{"compound": "bare Ru(0001) surface", "system": "reaction HfCp2Cl2 → C10H9Cl2Hf* + H* (by C-H scission; HfCp2Cl2 = dichlorobis(cyclopentadienyl)hafnium) at a full inhibitor layer of bis(dimethylamino)dimethylsilane (bound by SiMe2(NMe2)2 → SiC6H17N2* + ½ H2; 1.9 per nm²), 1.57 nm² cell", "method": "rev-vdW-DF2//r²SCAN+rVV10", "remark": "not checked against measurements; an unconfirmed saddle; the inhibitors move aside, over an unknown barrier", "apparent barrier (transition state vs. separated reactants) [eV]": 1.10, "activation energy from the adsorbed state [eV]": 1.67, "ETS(inhibited) − ETS(uninhibited), each at its best site [eV]": 2.71}
{"compound": "bare C54-phase TiSi2(001)", "system": "reaction HfCl4 → HfCl3* + Cl* at a full inhibitor layer of ethanol (bound by EtOH → C2H5O* + H*; 5.1 per nm²), 1.57 nm² cell", "method": "optB88-vdW//r²SCAN+rVV10", "remark": "not checked against measurements; the inhibitors move aside, over an unknown barrier; the slab has a lower form; the top may be a constrained point on the way into the layer", "apparent barrier (transition state vs. separated reactants) [eV]": 0.18, "ETS(inhibited) − ETS(uninhibited), each at its best site [eV]": 3.40}
{"compound": "bare W(110) surface", "system": "reaction [C5H7O2]* + Mo(CO)6 → [C5H7O2]Mo(CO)5* + CO at a full inhibitor layer of acetylacetone (enol) (bound by Hacac → C5H7O2* + ½ H2; 2.7 per nm²), 1.48 nm² cell", "method": "rev-vdW-DF2//r²SCAN+rVV10", "remark": "not checked against measurements", "apparent barrier (transition state vs. separated reactants) [eV]": 1.76, "activation energy from the adsorbed state [eV]": 2.08, "final-state energy with products adsorbed, relative to reactants at infinite separation [eV]": 1.18, "reaction energy from the separated reactants to the separated products [eV]": 1.18}
{"compound": "amorphous Si3N4 surface with 4.3 NH2 nm⁻² and 4.3 NH nm⁻²", "system": "reaction [C5H9O2]* + Mo(CO)6 → [C5H9O2]Mo(CO)5* + CO at a full inhibitor layer of pivalic acid (bound by tBuCOOH + NH2* → C5H9O2* + NH3; 3.4 per nm²), 1.16 nm² cell", "method": "optB88-vdW//r²SCAN+rVV10", "remark": "not checked against measurements; from a constrained structure, not a true saddle; its edge-sharing tetrahedra may be unusually reactive; one patch of a glass that a learned potential made; the slab has a lower form", "apparent barrier (transition state vs. separated reactants) [eV]": 1.25, "activation energy from the adsorbed state [eV]": 1.74}
{"compound": "bare Mo(110)", "system": "reaction MoO2Cl2 → MoOCl2* + O* at a full inhibitor layer of CF3COOH (bound by CF3COOH → C2OF3* + O* + ½ H2; 3.9 per nm²), 1.54 nm² cell", "method": "optB88-vdW//r²SCAN+rVV10", "remark": "not checked against measurements; its electronic state is in doubt", "apparent barrier (transition state vs. separated reactants) [eV]": -1.30, "activation energy from the adsorbed state [eV]": 0.31, "ETS(inhibited) − ETS(uninhibited), each at its best site [eV]": 3.33}
{"compound": "methyl-terminated amorphous SiO2 with residual OH (2.8 Si-CH3 and 1.4 OH per nm²), a model of SiOCH", "system": "reaction O-H* + Ru(EtCp)2 → O-Ru(EtCp)* + EtCpH (Ru(EtCp)2 = bis(ethylcyclopentadienyl)ruthenium) at a full inhibitor layer of (dimethylamino)trimethylsilane (bound by SiMe3(NMe2) + H* → SiC3H9* + C2H7N; 0.7 per nm²), 1.45 nm² cell", "method": "optB88-vdW//r²SCAN+rVV10", "remark": "not checked against measurements; one patch of a glass that a learned potential made; the slab may have a lower form", "apparent barrier (transition state vs. separated reactants) [eV]": 1.38, "activation energy from the adsorbed state [eV]": 2.36, "ETS(inhibited) − ETS(uninhibited), each at its best site [eV]": 0.57, "final-state energy with products adsorbed, relative to reactants at infinite separation [eV]": 0.60, "reaction energy from the separated reactants to the separated products [eV]": 2.09}
{"compound": "a-HfO2 with an OH site density of 6.7 sites/nm²", "system": "reaction O-H* + HfCp(NMe2)3 → O-Hf(C5H5)(NMe2)2* + HNMe2 (HfCp(NMe2)3 = (cyclopentadienyl)tris(dimethylamido)hafnium) at a full inhibitor layer of acetylacetone (enol) (bound by Hacac + OH* → C5H7O2* + H2O; 3.3 per nm²), 1.19 nm² cell", "method": "r²SCAN+rVV10", "remark": "not checked against measurements; a higher saddle may lie on the way; a surface atom is drawn up, over an unknown barrier; an unconfirmed saddle; one patch of a glass that a learned potential made", "apparent barrier (transition state vs. separated reactants) [eV]": 1.67, "activation energy from the adsorbed state [eV]": 2.41, "ETS(inhibited) − ETS(uninhibited), each at its best site [eV]": 3.40}
{"compound": "a-Al2O3 with an OH site density of 7.2 sites/nm²", "system": "reaction O-[C4H12NSi]* + AlMe3 → O-AlMe2* + [C4H12NSi]Me (AlMe3 = trimethylaluminium) at a full inhibitor layer of bis(dimethylamino)dimethylsilane (bound by SiMe2(NMe2)2 + H* → SiC4H12N* + C2H7N; 1.8 per nm²), less one molecule per cell,, 1.11 nm² cell", "method": "optB88-vdW//r²SCAN+rVV10", "remark": "not checked against measurements; from a constrained structure, not a true saddle; one patch of a glass that a learned potential made; other bonds change too; the slab has a lower form", "apparent barrier (transition state vs. separated reactants) [eV]": -0.38, "activation energy from the adsorbed state [eV]": 1.37}
{"compound": "bare Cu(111)", "system": "reaction Hf(OiPr)4 → C12H27HfO4* + H* (by C-H scission; Hf(OiPr)4 = tetraisopropoxohafnium) at a full inhibitor layer of acetylacetone (enol) (bound by Hacac → C5H7O2* + ½ H2; 2.7 per nm²), 1.48 nm² cell", "method": "optB88-vdW//r²SCAN+rVV10", "remark": "not checked against measurements; an unconfirmed saddle; the inhibitors move aside, over an unknown barrier", "apparent barrier (transition state vs. separated reactants) [eV]": -0.23, "activation energy from the adsorbed state [eV]": 1.02, "ETS(inhibited) − ETS(uninhibited), each at its best site [eV]": 0.46}
{"compound": "a-Ta2O5 with an OH site density of 4.7 sites/nm²", "system": "reaction O-H* + MoO2Cl2 → O-MoOCl2(OH)* at a full inhibitor layer of acetic acid (bound by AcOH + OH* → C2H3O2* + H2O; 3.9 per nm²), less one molecule per cell,, 1.27 nm² cell", "method": "optB88-vdW//r²SCAN+rVV10", "remark": "not checked against measurements; from a constrained structure, not a true saddle; one patch of a glass that a learned potential made; the slab has a lower form", "apparent barrier (transition state vs. separated reactants) [eV]": -0.19, "activation energy from the adsorbed state [eV]": 1.56, "ETS(inhibited) − ETS(uninhibited), each at its best site [eV]": 1.35}
{"compound": "clean (100)-oriented TiN surface", "system": "reaction HfCl4 → HfCl4* (between the inhibitors) at a full inhibitor layer of butanal (bound by butanal → C4H7O* + ½ H2; 5.6 per nm²), less one molecule per cell,, 1.78 nm² cell", "method": "rev-vdW-DF2//r²SCAN+rVV10", "remark": "not checked against measurements; the top may be a constrained point on the way into the layer", "apparent barrier (transition state vs. separated reactants) [eV]": -0.08, "activation energy from the adsorbed state [eV]": 0.18}
{"compound": "amorphous organosilicate dielectric (SiCOH) containing one -CH3 group per silicon atom (simulated as Si22C22O33H66)", "system": "reaction Si-O + HBr → Si-Br + H-O of one molecule with one Si-O bond, at one 1.65 Å bond picked for a low product, with the attacked Si bonded to 3 O and 1 C, and the leaving O to 2 Si at an angle of 128° to the bond", "method": "rev-vdW-DF2 on r²SCAN+rVV10 geometries", "remark": "barely checked against measurements; the glass is a bond-switching model; probably about 0.2 eV too low, to judge by coupled cluster on molecules", "transition state energy ETS (referenced to the free gas and pristine glass) [eV]": 1.04, "activation energy Ea from the lowest-energy pre-reaction state at the bond [eV]": 1.16}